amorphous InGaO_x (In/Ga = 2/1), In atom (bonded to 5 O at 2.10 to 2.17 Å), pristine, quenched model 4; DFT-r2SCAN (remark: such values missed their lab check, which had only other elements; a learned potential made the glass; the sign means little, as η is near 1); nuclear quadrupole interaction constant C_Q(¹¹⁵In): 201 MHz; electric field gradient asymmetry parameter: 0.99
amorphous InGaO_x (In/Ga = 3/1), In atom (bonded to 5 O; 3.39 Å from the defect) at an O vacancy holding two H (charge 0; as two H on metals; the missing O was bonded to 3 In and 1 Ga; nearest metals Ga at 2.1 Å, In at 2.2 Å, In at 2.2 Å, In at 2.3 Å and In at 3.6 Å); HSE06 on r²SCAN geometries (remark: such values missed their lab check, which had only other elements; a learned potential made the glass); nuclear quadrupole interaction constant C_Q(¹¹⁵In): -82 MHz